Simulation summary

r²SCAN predicts that trigonal BaTiV2O8 (P-3m1) (remark: doubtful) has a hole conductivity effective mass (directional harmonic mean) of 2.172 mₑ. G0W0+BSE predicts that Li2ZrF6 (P-31m) has a binding energy Eb of the lowest-energy direct exciton of 3.477 eV, an excitation energy of the lowest-lying bright excitonic state of 8.245 eV and a n at 589 nm including e–h interaction of 1.492. GGA-PBEsol predicts that GeSi3 (Pmma) (+2% uniaxial strain along [100]) has a mean atomic volume of 20.9 Å³ per atom. PET-MAD-S 1.6 (machine-learned potential) gives Pb2Cd2SSe3 (Pm) (+3.6% shear strain between [001] and [010]) a strain energy of 2.026 meV per atom and a stress in shear of 0.723 GPa. PET-OMat-S (machine-learned potential) gives GaAl2P2Sb (I-4m2) an incompressibility of 66 GPa. PBE0 predicts that tetragonal Cs2SrMgBi2 (P-4m2) has a calculated VBM–CBM gap of 1.68 eV. GGA-PBEsol predicts that tetragonal PtLiZn (I4mm) (lattice parameters set to PtAuZn values) has an ab-plane electron-phonon resistivity at room temperature of 8.842 micro-ohm cm, a phonon contribution to the c-axis resistivity at room temperature of 16.91 micro-ohm cm, an electron-phonon interaction constant lambda of 0.345 and an electronic mean free path ℓ at room temperature of 12.02 nm. GGA-PBEsol gives KSrRhH6 (F-43m) a lowest zone-center optical phonon frequency (negative if imaginary) of 119.8 1/cm, an average high-frequency dielectric constant of 3.735, a mean long-wavelength refractive index of 1.933 and an extraordinary minus ordinary refractive index of 0.000. r2SCAN+rVV10 gives hexagonal LaAuSn (P63/mmc) a mean atomic volume of 26.5 Å³ per atom. r2SCAN+D3(BJ)-ATM gives monoclinic Y6Ge3Se2S (C2/m) a mean atomic volume of 24.3 Å³ per atom. PBEsol on HSE06 bands + spin-orbit coupling predicts that trigonal GeSi7 (P3m1) ((10-10) in-plane biaxial strain of -0.5%) (remark: doubtful) has a hole mobility μh at room temperature (averaged over directions) of 2660 cm² V⁻¹ s⁻¹, a ⟨μh⟩ in the strained plane (300 K) of 3144 cm² V⁻¹ s⁻¹ and a μh,⊥ (⊥ to strained plane, T = 300 K) of 1691 cm² V⁻¹ s⁻¹. GGA-PBEsol predicts that trigonal BaSr2ZnSi2O8 (P-3m1) ((11-20) in-plane biaxial strain of -1.5%) has a strain energy of 4.296 meV per atom and a mean in-plane stress (negative in compression) of -3.630 GPa.